Calculated properties

Cu3TeS3F in R3m, No. 160, selenium atom occupying a tellurium lattice site (Se_Te), on 1 of 4 sublattice sites by HISS → calculated widest band gap in the vicinity of the Fermi level 2.047 eV, calculated energy gap between occupied and unoccupied states 2.047 eV